r2SCAN+rVV10 run on magnesium monoxide (MgO), neutral Mg monovacancy (VMg), 32-atom supercell finished: average nearest-neighbor outward relaxation at the defect site = 0.091 angstrom, max. displacement of host atoms = 0.091 angstrom
PBE run on gallium(III) antimonide (GaSb), neutral Sb monovacancy (VSb), 32-atom supercell finished: average nearest-neighbor outward relaxation at the defect site = -0.149 angstrom, max. displacement of host atoms = 0.661 angstrom
PBE run on trigonal Zn6S5Se (P3m1, No. 156), neutral S monovacancy (VS) (site 3 of 5), 36-atom supercell finished: average nearest-neighbor outward relaxation at the defect site = -0.084 angstrom, max. displacement of host atoms = 0.869 angstrom
PBEsol run on tetragonal Ti2TaAl5 (P4/mmm, No. 123), neutral antisite Ta on the Ti sublattice (TaTi) (next to 12 Al), 32-atom supercell finished: average nearest-neighbor outward relaxation at the defect site = 0.004 angstrom, max. displacement of host atoms = 0.036 angstrom